DFT results

Compound & Space group & System & Functional & Result \\
\hline
CuBe2GaSe4 & I-42m & electrons & HSE06 + spin-orbit coupling & Seebeck coefficient at 900 K and a carrier concentration of 1e+18 cm⁻³ -653 uV/K; Seebeck coefficient at 900 K and a carrier concentration of 1e+19 cm⁻³ -456 uV/K; Seebeck coefficient at 900 K and a carrier concentration of 1e+20 cm⁻³ -271 uV/K; Seebeck coefficient at 900 K and a carrier concentration of 1e+21 cm⁻³ -126 uV/K \\
Mg1 Sn3 Te4 & P4/mmm, tetragonal & - & r2SCAN+rVV10 & vib. free energy (50 K) 14 meV/atom; vib. free energy (100 K) 6 meV/atom; vib. free energy (200 K) -27 meV/atom; vib. free energy (298 K) -72 meV/atom; vib. free energy (600 K) -254 meV/atom; vib. free energy (1000 K) -556 meV/atom \\